DFT results

Formula & Space group & Method & Remark & Energy of mixing from Ti2NbIn and Ti2HfIn in the P4/mmm structure [meV/atom] \\
\hline
Hf$_{2}$In$_{3}$NbTi$_{6}$ & Cmmm & optB88-vdW & doubtful: it includes the strain energy of another functional's geometry & 5.66 \\